Simulation summary

With rev-vdW-DF2//r2SCAN+rVV10, we obtain for a neutral Sn atom on Si's site in clean Si(001)-2×1, with its top layer of Sb (2.36 nm² cell) (remark: r2SCAN+rVV10 missed its lab check) a segregation energy from the ninth atomic layer to the second atomic layer (negative if favourable) of -0.36 eV, a segregation energy from the ninth atomic layer to the third atomic layer (between the dimer rows) (negative if favourable) of -0.28 eV, a segregation energy from the ninth atomic layer to the fourth atomic layer (between the dimer rows) (negative if favourable) of -0.19 eV, a segregation energy from the ninth atomic layer to the fourth atomic layer (under a dimer row) (negative if favourable) of 0.12 eV and a segregation energy from the ninth atomic layer to the sixth atomic layer (negative if favourable) of -0.01 eV.